A Zn atom (bonded to 4 O and 1 H; to 5 O without the defect; 1.92 Å from the defect) at an O vacancy holding two H (charge +2; as one H on metal and a hydroxyl; the missing O was bonded to 2 Ga and 1 Zn; nearest metals Ga at 1.7 Å, Zn at 2.0 Å, Ga at 2.5 Å, Zn at 2.9 Å and Ga at 3.1 Å) in a-Ga-Zn-O (cation ratio Ga:Zn = 2:1) was studied in HSE06 on r²SCAN geometries (remark: such values missed their lab check; a learned potential made the glass; includes a lasting rearrangement of the glass), where its ⁶⁷Zn C_Q equals 22.8 MHz. Within rev-vdW-DF2//r²SCAN+rVV10, the reaction HF(g) → HF(surface, split or whole) on initially clean α-Al$_{2}$O$_{3}$(1-102) surface after adsorption of 1.6 HF molecules per nm² (periodic surface cell, 1.22 nm² in area) (remark: not checked against measurements) is found to have a coverage-averaged reaction energy, 0 → this coverage of -2.12 eV and an avg. reaction energy, initial coverage 0.8 nm⁻², final coverage as stated of -2.15 eV.